{"formula": "Sb2SnTe4", "case": "nanosheet, biaxially strained in plane by -1.2%", "xc": "PBE", "electron affinity [eV]": 4.13}
{"formula": "MoWS4", "case": "sheet", "xc": "HSE06@PBE", "electron affinity [eV]": 3.55}
{"formula": "ClHfIP2Zr", "case": "nanosheet", "xc": "HSE03", "electron affinity [eV]": 4.30}
{"formula": "HfS2Se6Zr3", "case": "nanosheet", "xc": "PBEsol", "electron affinity [eV]": 5.29}
{"formula": "SSeSn2", "case": "nanosheet", "xc": "PBE", "remark": "doubtful: the k-points may have missed a band edge, or a crossing of bands", "electron affinity [eV]": 3.15}
{"formula": "HfO2", "case": "sheet, -1.2% biaxial strain in its plane", "xc": "WC", "electron affinity [eV]": 3.53}
{"formula": "Hf2SSe3", "case": "nanosheet", "xc": "PBEsol", "electron affinity [eV]": 5.12}
{"formula": "InGaTe2", "case": "sheet", "xc": "PBE", "remark": "doubtful", "electron affinity [eV]": 4.10}
{"formula": "SSe3Zr2", "case": "nanosheet", "xc": "r2SCAN", "electron affinity [eV]": 5.15}
{"formula": "Cl6CrV", "case": "nanosheet, uniaxially strained in-plane by +1%, normal to a shortest lattice vector, remaining dimensions unchanged", "xc": "PBEsol", "remark": "doubtful: a control may not isolate what it is meant to, or may not be quite as described", "electron affinity [eV]": 5.74}
{"formula": "In2SSe", "case": "nanosheet", "xc": "PBEsol+D3", "electron affinity [eV]": 4.31}
{"formula": "Cl6LuY", "case": "nanosheet, biaxially strained in plane by +0.75%", "xc": "PBEsol", "electron affinity [eV]": 3.17}